First-principles data

DFT (r2SCAN) gives TlCuZrSe3 (space group Cmcm) an average volume per atom of 24 Å^3/atom.
DFT (r2SCAN) predicts that ZrTa2Al4 (space group I4/mmm) has an average volume per atom of 17 Å^3/atom.